Relaxed structures from a DFT study of these cases:
- solid B3N3Cl6 (SMILES ClB1N(Cl)B(Cl)N(Cl)B(Cl)N1Cl); molecular crystal
- gaseous B3N3Cl6 (SMILES ClB1N(Cl)B(Cl)N(Cl)B(Cl)N1Cl)

They can include metastable forms, forms that only their symmetry keeps from distorting, and reference structures, such as a clean host or a free molecule. Many lattices were held, and may come from another functional.

The crystal (B3N3Cl6), relaxed in rev-vdW-DF2 with the lattice free:
{"group": "R3", "cell": {"a": 8.806, "c": 9.912}, "sites": [["B", "9b", 0.1901, 0.1245, 0.9987], ["Cl", "9b", 0.0603, 0.809, 0.6609], ["Cl", "9b", 0.1376, 0.4034, 0.0006], ["N", "9b", 0.063, 0.1821, 0.9995]]}

A free molecule (3 B, 6 Cl and 3 N atoms), relaxed in rev-vdW-DF2:
12
pbc="F F F"
Cl -2.239 2.305 -0.194
Cl -0.068 -2.487 -2.044
Cl 2.307 0.182 2.238
Cl -2.241 -0.176 -2.174
Cl 0.066 2.415 1.985
Cl 2.175 -2.239 0.189
B -1.025 1.055 -0.089
B -0.031 -1.139 -0.936
B 1.056 0.083 1.025
N -1.01 -0.08 -0.98
N 0.03 1.089 0.895
N 0.981 -1.01 0.085
